Computed values

compound & case & method & remark & quadrupole coupling C_Q of ¹⁷O [MHz] \\
\hline
amorphous In-Ga-Zn oxide (In:Ga:Zn = 1:4:1) & O atom (bonded to 1 In and 2 Ga; 3.13 Å from the defect) at an O vacancy holding two H (charge +2; as one H on metal and a hydroxyl; the missing O was bonded to 3 Ga; nearest metals Ga at 1.8 Å, Ga at 2.4 Å, Ga at 2.8 Å, Ga at 2.9 Å and Ga at 3.1 Å) & HSE06 on r2SCAN geometries & such values missed their lab check; a learned potential made the glass & 5.34 \\
glassy InGaZnO₄ & O atom (bonded to 2 In and 2 Ga; to 1 In and 2 Ga without the defect; 3.77 Å from the defect) at interstitial H (charge -1; as H on metal; nearest metals Zn at 1.6 Å, Zn at 1.7 Å, In at 3.2 Å, In at 3.2 Å and Ga at 3.3 Å) & LAK on r2SCAN geometries & such values missed their lab check; a learned potential made the glass; usually not the lowest form at this charge & -2.34 \\